| formula | symmetry | method | mean atomic volume [A^3/atom] |
|---|---|---|---|
| Mg₃La₃AuIn₂ | P6̄2m, hexagonal | PET-OMat-S (machine-learned potential) | 27.7 |